| Crystal | Symmetry | Case | Theory | Remark | Formation energy [eV] |
|---|---|---|---|---|---|
| Sr2PdGe2 | C2/m | neutral Ge vacancy (3-fold site), 30-atom cell, from the pure elements | PET-OMat-S (machine-learned potential) | - | 1.49 |
| LaSc2NO2 | P-3m1 | neutral La vacancy, 54-atom cell, from the pure elements | MACE-MPA-0 (machine-learned potential) | - | 0.51 |
| BaAu3Bi3 | #176 | neutral antisite Ba on the Bi sublattice (Ba_Bi), vs. pure elements, 28 atoms/cell | MS1 | doubtful: it includes the strain energy of another functional's geometry | -1.82 |
| La5Ag2In | #140 | neutral vacancy on the La sublattice (V_La) (14-fold site), vs. pure elements, 32 atoms/cell | PBEsol | - | 1.38 |
| ZrPt2S2Te4 | #156 | neutral vacancy on the S sublattice (V_S) (site 2 of 2), vs. pure elements, 36 atoms/cell | MS0 | doubtful: it includes the strain energy of another functional's geometry | 1.35 |
| NiTeO2 | P1 | neutral O vacancy (site 7 of 8), 32-atom cell, from the pure elements | rMS-RPBEl | doubtful: it includes the strain energy of another functional's geometry | 1.94 |
| In4GaAl3Sb8 | #160 | neutral vacancy on the Sb sublattice (V_Sb) (next to 1 Ga and 3 In), vs. pure elements, 32 atoms/cell | HSE06 | doubtful: it includes the strain energy of another functional's geometry | 2.61 |
| SrMg2Ti2O7 | #44 | neutral vacancy on the O sublattice (V_O) (next to 2 Ti), vs. pure elements, 24 atoms/cell | PBEsol | - | 6.01 |
| YAsTe | #129 | neutral antisite As on the Te sublattice (As_Te), vs. pure elements, 48 atoms/cell | r²SCAN+SOC | doubtful: it includes the strain energy of another functional's geometry | 0.84 |
| Ca3La3Pd4 | #5 | neutral vacancy on the La sublattice (V_La) (site 1 of 2), vs. pure elements, 30 atoms/cell | HSE06 | doubtful: it includes the strain energy of another functional's geometry | 2.30 |
| MgCd2S2Se | #8 | neutral vacancy on the S sublattice (V_S) (site 4 of 4), vs. pure elements, 36 atoms/cell | LDA | doubtful: it includes the strain energy of another functional's geometry | 3.39 |
| InGa2AlAs4 | #12 | neutral antisite Al on the Ga sublattice (Al_Ga), vs. pure elements, 32 atoms/cell | r2SCAN | doubtful: it includes the strain energy of another functional's geometry | -0.55 |
| Cd4Hg2S5Te | #21 | neutral vacancy on the Cd sublattice (V_Cd), vs. pure elements, 24 atoms/cell | r2SCAN | - | 3.71 |
| MgCd2Zn3S6 | #8 | neutral vacancy on the Zn sublattice (V_Zn) (site 1 of 3), vs. pure elements, 36 atoms/cell | r²SCAN+rVV10 | doubtful: it includes the strain energy of another functional's geometry | 4.80 |
| SrMgRh4 | #216 | neutral vacancy on the Sr sublattice (V_Sr), vs. pure elements, 24 atoms/cell | r²SCAN+D3(BJ)-ATM | - | 2.76 |
| MgAu5Al | #123 | neutral vacancy on the Au sublattice (V_Au) (11-fold site), vs. pure elements, 28 atoms/cell | OFR2 | doubtful: it includes the strain energy of another functional's geometry | 1.00 |